Computed values

At the r2SCAN meta-GGA level, hexagonal NiMnP (No. 189) shows an electrons per atom (filled shells, Mn 3d) of 5.7, a band centre from the Fermi level (filled shells, Mn 3d) of -2.91 eV, an electrons per atom (filled shells, Ni 3d) of 8.9, a band centre from the Fermi level (filled shells, Ni 3d) of -2.65 eV, an electrons per atom (filled shells, P 3p) of 4.0 and a band centre from the Fermi level (filled shells, P 3p) of -5.47 eV.
At the r2SCAN+rVV10 level, KHgScCl6 (P-31c) shows an electrons per atom (filled shells, K 3p) of 6.0, a band centre from the valence band top (filled shells, K 3p) of -11.24 eV, an electrons per atom (filled shells, Hg 5d) of 10, a band centre from the valence band top (filled shells, Hg 5d) of -4.93 eV, an electrons per atom (filled shells, Sc 3d) of 1.5 and an electrons per atom (filled shells, Cl 3p) of 5.6.
According to r2SCAN+U, CsRb2CeF6 (P21/c) has an electrons per atom (filled shells, Ce 4f) of 1.2, a band centre from the valence band top (filled shells, Ce 4f) of -0.48 eV, an electrons per atom (filled shells, F 2p) of 5.7 and a band centre from the valence band top (filled shells, F 2p) of -5.25 eV.
According to r2SCAN meta-GGA, orthorhombic SnV5 (No. 65) has an electrons per atom (filled shells, V 3d) of 4.0, a band centre from the Fermi level (filled shells, V 3d) of -1.61 eV, an electrons per atom (filled shells, Sn 5s) of 1.3, a band centre from the Fermi level (filled shells, Sn 5s) of -8.68 eV, an electrons per atom (filled shells, Sn 5p) of 3.2 and a band centre from the Fermi level (filled shells, Sn 5p) of -3.73 eV.
According to r2SCAN+rVV10, rhombohedral Hf2PS2 (No. 166) has an electrons per atom (filled shells, Hf 5d) of 2.9, an electrons per atom (filled shells, P 3p) of 3.9, a band centre from the Fermi level (filled shells, P 3p) of -4.50 eV, an electrons per atom (filled shells, S 3p) of 4.5 and a band centre from the Fermi level (filled shells, S 3p) of -3.74 eV.
According to r2SCAN meta-GGA, Tm5Ir3 (P63/mcm) has an electrons per atom (filled shells, Tm 5d) of 2.0, a band centre from the Fermi level (filled shells, Tm 5d) of -2.68 eV, an electrons per atom (filled shells, Ir 5d) of 8.1 and a band centre from the Fermi level (filled shells, Ir 5d) of -2.78 eV.
According to r2SCAN meta-GGA, monoclinic Sn2InAu2 (No. 11) has an electrons per atom (filled shells, Sn 5s) of 1.7, a band centre from the Fermi level (filled shells, Sn 5s) of -6.81 eV, an electrons per atom (filled shells, Sn 5p) of 2.4 and a band centre from the Fermi level (filled shells, Sn 5p) of -3.40 eV.
At the r2SCAN meta-GGA level, monoclinic V2TiSrO8 (No. 12) shows an electrons per atom (filled shells, Ti 3d) of 1.9, a band centre from the valence band top (filled shells, Ti 3d) of -3.29 eV, an electrons per atom (filled shells, V 3d) of 2.9, a band centre from the valence band top (filled shells, V 3d) of -3.05 eV, an electrons per atom (filled shells, O 2p) of 4.8 and a band centre from the valence band top (filled shells, O 2p) of -2.06 eV.
At the r2SCAN meta-GGA level, Tm2Mo3Si4 (P21/c) shows an electrons per atom (filled shells, Tm 5d) of 2.4, a band centre from the Fermi level (filled shells, Tm 5d) of -3.11 eV, an electrons per atom (filled shells, Mo 4d) of 5.4, a band centre from the Fermi level (filled shells, Mo 4d) of -2.67 eV, an electrons per atom (filled shells, Si 3p) of 2.8 and a band centre from the Fermi level (filled shells, Si 3p) of -3.69 eV.
At the r2SCAN meta-GGA level, tetragonal Fe3Mn (No. 139) shows an electrons per atom (filled shells, Mn 3d) of 5.8, a band centre from the Fermi level (filled shells, Mn 3d) of -2.11 eV, an electrons per atom (filled shells, Fe 3d) of 6.7 and a band centre from the Fermi level (filled shells, Fe 3d) of -2.44 eV.
According to r2SCAN+rVV10, cubic AgMgSb (No. 216) has an electrons per atom (filled shells, Ag 4d) of 9.8, a band centre from the Fermi level (filled shells, Ag 4d) of -6.09 eV, an electrons per atom (filled shells, Sb 5s) of 1.8, a band centre from the Fermi level (filled shells, Sb 5s) of -9.97 eV, an electrons per atom (filled shells, Sb 5p) of 4.4 and a band centre from the Fermi level (filled shells, Sb 5p) of -3.32 eV.
According to r2SCAN+rVV10, orthorhombic Pd2CsCl5 (No. 62) has an electrons per atom (filled shells, Cs 5p) of 6.0, a band centre from the valence band top (filled shells, Cs 5p) of -6.69 eV, an electrons per atom (filled shells, Pd 4d) of 8.8, a band centre from the valence band top (filled shells, Pd 4d) of -1.84 eV, an electrons per atom (filled shells, Cl 3p) of 5.4 and a band centre from the valence band top (filled shells, Cl 3p) of -2.76 eV.